Q: What does PET-MAD-S 1.6 (machine-learned potential) give for rhombohedral intermetallic MgLaAgAu (space group R3m)?
A: The elastic constant C44 is 24.82 GPa, the Poisson's ratio (Hill average) is 0.346, the longitudinal speed of sound in a polycrystal is 3.453 km/s, the transverse speed of sound in a polycrystal is 1.673 km/s and the elastic Debye temperature is 195.5 K.

Q: What does DFT-LDA give for orthorhombic As₃Ga₃In₂Sb₂ (space group Imm2)?
A: The theoretical band gap is 0.0 eV.

Q: What does DFT-LDA give for monoclinic Rh₄AlGaSi₄ (rhodium aluminum gallium silicide) (space group C2/m)?
A: The theoretical band gap is 0.0 eV.

Task: estimate the mBEEF result for cubic intermetallic SrMgZnAl (space group F-43m) (at 1.5 GPa).
Answer: volume 23 Å³ per atom

Q: What does r2SCAN meta-GGA give for ZrIn3 (space group I4/mmm) (+2.4% biaxial strain in the (001) plane, other dimensions held)?
A: The lowest optical phonon at the zone centre (negative if imaginary) is 69.58 cm⁻¹.

Q: What does CAM-B3LYP give for rhombohedral As₃B₇P₂Sb₂ (space group R3m)?
A: The theoretical band gap is 3.8 eV.

Q: What does r2SCAN+D4 give for monoclinic Bi₂BrClMg₂S₄ (space group Cm)?
A: The hole mass (harmonic mean over directions) is 1.199 m_e.

Q: What does WC give for orthorhombic BrHIn (space group Immm)?
A: The volume is 26 Å³ per atom.

Task: estimate the BLYP result for monoclinic AlGa₂O₇P (space group Cm) (remark: doubtful: it includes the strain energy of another functional's geometry).
Answer: energy of mixing from Al3PO7 and Ga3PO7 in the R3m structure 2.326 meV/atom

Task: estimate the PET-OMat-S (machine-learned potential) result for trigonal Cs₂YScS₄ (cesium yttrium scandium sulfide) (space group P-3m1).
Answer: lowest optical phonon at the zone centre (negative if imaginary) 46.44 cm⁻¹, mean lattice thermal conductivity at 300 K 2.678 W/(m K), lattice thermal conductivity across the c axis at 300 K 3.140 W/(m K), lattice thermal conductivity along the c axis at 300 K 1.752 W/(m K) and mean lattice thermal conductivity at 300 K with a single isotope of each element 2.682 W/(m K)

Task: estimate the HSE06 hybrid DFT result for tetragonal intermetallic VCrNi₈ (space group P4/m).
Answer: density of states within about 0.2 eV of the Fermi level 0.549 states/eV per atom

Task: estimate the PET-MAD-S 1.6 (machine-learned potential) result for trigonal Ca₂SnS₃ (calcium tin sulfide) (space group P-3m1).
Answer: bulk modulus 59 GPa

Q: What does DFT (PBEsol) give for Ca3HfZr2N6 (space group C2/m)?
A: The hole mass (harmonic mean over directions) is 0.390 m_e, the shear modulus (Hill average) is 134.6 GPa, the Young's modulus (Hill average) is 322.1 GPa, the highest zone-centre vibration of the computed cell is 608.3 cm⁻¹, the energy of mixing from CaHfN2 and CaZrN2 in the R-3m structure is 0.623 meV/atom and the Poisson's ratio (Hill average) is 0.196.

Task: estimate the r2SCAN+D3(BJ) result for monoclinic CdCu₂O₈V₂Zn (space group C2/m).
Answer: electron effective mass 5.82 electron masses

Q: What does DFT (PBEsol) give for rhombohedral InGaZnO₄ (indium gallium zinc oxide) (space group R3m) (-2% biaxial strain in the (0001) plane)?
A: The lowest optical phonon at the zone centre (negative if imaginary) is 84.83 cm⁻¹, the mean lattice thermal conductivity at 300 K is 24.80 W/(m K), the lattice thermal conductivity across the c axis at 300 K is 28.37 W/(m K), the lattice thermal conductivity along the c axis at 300 K is 17.66 W/(m K) and the mean lattice thermal conductivity at 300 K with a single isotope of each element is 25.48 W/(m K).

Task: estimate the HSE06 hybrid DFT result for orthorhombic LaWO₄ (lanthanum tungsten oxide) (space group Cmmm).
Answer: volume 14 Å³ per atom